adsorbate-free W(110), surface W atom (bonded to 10 W, and to F of the adsorbate; level with the adsorbate-free surface's top heavy atom; one of 4 alike) beside reacted NF3 (split into N (on W) and 3 × F (on W)), surface coverage 0.88 nm⁻² by PBEsol ΔSCF on r2SCAN+rVV10 geometries (remark: its lab check passed, but had no case like this; other products may be lower) => E$_B$(W 4f7/2) (E$_F$ = 0, calibrated to one experimental line) 31.39 eV, W 4f7/2 binding energy shift relative to the substrate peak 0.00 eV